dihafnium nitride (Hf2N) (P-3m1, No. 164), (10-10) surface, 11.1 Å thick layer | r2SCAN | average nearest-neighbour interatomic distance: 2.204 Å | film thickness measured between the outermost atomic centers: 9.826 Å | minimum distance between any two atoms: 2.101 Å
Ba2HfS2Se2 (I4/mmm, No. 139) | sX-LDA | calculated minimum direct band gap: 0.991 eV
Ga3NAsSb (Cm, No. 8) | r²SCAN+SOC (remark: doubtful: it includes the strain energy of another functional's geometry) | E_f: -0.2 eV per atom
MgZrSb (I4/mmm, No. 139) | PET-OMat-S (machine-learned potential) | bulk modulus: 70 GPa
ScInTe2 (R3m), neutral H interstitial, 28-atom cell | LDA | DOS near EF (about ±0.4 eV): 0.143 states/eV per atom
NbMnRuIr (110) (F-43m, No. 216), 4.4 Å thick layer | PBEsol | WF: 4.6 eV
ordered Ta0.8Nb0.2W (P4/mmm, No. 123) | PET-MAD-S 1.6 (machine-learned potential) | average volume per atom: 17 Å3/atom
Y6Al2N (111) (Fm-3m, No. 225), 11.0 Å thick layer | r²SCAN+SOC | DOS near EF (about ±0.2 eV): 1.008 states/eV per atom
In3GaN2As2 (Amm2, No. 38), neutral point defect V_In (site 1 of 2), 32-atom host supercell, chemical potentials taken from the elemental phases | r2SCAN | defect formation energy: 3.1 eV
Cu3SbSe4 (I-42m, No. 121) | r2SCAN | lattice parameter along the a axis: 5.661 Å | unit-cell edge length c: 11.30 Å; vs experimental value: a = 5.631, c = 11.23 Å (permingeatite, natural mineral, minor As on Sb site)
RuCo3Cu (R3m, No. 160) | PBEsol | average volume per atom: 11 Å3/atom
W2Cr2CN3 (P-6m2, No. 187), neutral point defect C_i, supercell of 32 atoms | r2SCAN (remark: doubtful: the result may have an error that comes from the set-up or the analysis) | maximum change in position of a host atom: 1.562 Å
Mg4IrCu2, (0001) film, about 14 Å thick (on the ordered crystal's own axes), with In for the outermost Mg | vdW-DF-cx | WF: 4.5 eV
ZrNbTi6Si8 (P2/m, No. 10), neutral point defect V_Ti (site 1 of 4), supercell of 32 atoms | HSE06 | DOS near EF (about ±0.4 eV): 0.449 states/eV per atom
Ba2RuInO6 (Fm-3m, No. 225) | r²SCAN+D3(BJ) (remark: not the ground state) | max. atomic spin moment ms: 1.759 μ_B
MgSc2Pd4Sn (R-3m) | WC | calculated band gap: 0.0 eV